First-principles data

Compound  Symmetry  System  Functional  Result
FeNiAs4  R-3m  Ru substituting for Fe, 1 in 4  LAK  density of states within about 0.4 eV of the Fermi level 0.508 states/eV per atom
trigonal MoHfCN  P3m1  -  r2SCAN  density of states within about 0.4 eV of the Fermi level 0.367 states/eV per atom
trigonal ordered HfSe1.5Te0.5  P3m1  neutral selenium vacancy defect (Vac_Se) (site 3 of 3), 24-atom cell  PBE+D3(BJ)  density of states within about 0.4 eV of the Fermi level 0.374 states/eV per atom
monoclinic In4Cu2Ag2Pd3Ni5  Cm  -  PBEsol  density of states within about 0.4 eV of the Fermi level 0.547 states/eV per atom; energy of mixing from Ni4AgCuIn2 and Pd4AgCuIn2 in the Pm structure 12.48 meV/atom